{"compound": "amorphous SiO2 film surface with an areal OH density of 4.1/nm²", "system": "(cyclopentadienyl)tris(dimethylamido)hafnium adsorbed on a full inhibitor layer of 1,2,4-triazole (bound by triazole + OH* → C2H2N3* + H2O; 3.4 per nm²), less one molecule per cell,, slab cell with a surface area of 1.45 nm²", "method": "HSE06-D3(BJ)//r2SCAN+rVV10", "remark": "not checked against measurements; one patch of a glass that a learned potential made; the slab has a lower form", "E_ads of the molecule (negative = bound) [eV]": -0.98}
{"compound": "hydroxylated monoclinic ZrO2(-111), with 4.5 bridging OH per nm²", "system": "bis(ethylcyclopentadienyl)ruthenium adsorbed on a full inhibitor layer of butanal (bound by butanal + H* → C4H9O*; 3.0 per nm²), 1.33 nm² cell", "method": "transition-state theory on HSE06-D3(BJ)//r2SCAN+rVV10", "remark": "not checked against measurements; with estimated vibrations", "Arrhenius desorption activation energy of the intact molecule at 250 °C [eV]": 0.64, "log10 of the first-order rate constant for molecular desorption in s⁻¹ at 150 °C": 10.6, "log10 of the first-order rate constant for molecular desorption in s⁻¹ at 250 °C": 12.1, "log10 of the first-order rate constant for molecular desorption in s⁻¹ at 350 °C": 13.0}
{"compound": "bare RuAl(110) surface", "system": "surface Ru atom (bonded to 6 Al and 4 Ru, and to N of the adsorbate; 0.3 Å above the adsorbate-free surface's top heavy atom; one of 2 alike) beside intact adsorbed Ta(NMe2)5, adsorbed at an areal density of 1.00/nm²", "method": "PBEsol ΔSCF on r2SCAN+rVV10 geometries", "remark": "its lab check passed, but had no case like this; its calibration, in a metal, may not carry over; at best metastable, as a reacted form is lower", "Ru 3d5/2 BE (vs. E_F, one-point calibration to experiment) [eV]": 279.02}
{"compound": "isolated Pt atom on pristine W2N(001) (tetragonal, prototype β-Mo2N)", "method": "RPBE", "remark": "the same calculation in r2SCAN+rVV10 missed its lab check on barriers; the surface is metastable, as it has a lower form", "lowest-barrier direction's hop activation energy [eV]": 1.480, "hopping diffusion barrier along the second easiest direction [eV]": 1.616}